N on O's site in amorphous InGaZnO4, charge 0, with N bonded to Ga at 1.87 Å, Zn at 1.95 Å, In at 2.14 Å | DFT-r2SCAN (remark: a learned potential made the glass) | Bader charge q_Bader of that N -1.17 e